We ran r2SCAN+rVV10 on r2SCAN geometries on the recoil ejection of MoO from the surface of Mo(110), with half a layer of O in threefold hollows (2×1), then modified (added F: 7.2 per nm²) (kick along the outward normal to the group MoO as a whole with ligands that it shared with its neighbours, which has 10 Mo-Mo, 1 Mo-F, 1 Mo-O and 2 O-Mo bonds to the surface and whose Mo lies 1.42 Å below the highest atom, 1.12 nm² cell at 0 K) (remark: the same calculation in r2SCAN missed its lab check on differences between elements' cohesive energies) and found that its rigid separation energy of neutral MoO from the surface (no atoms relaxed) is 11.29 eV.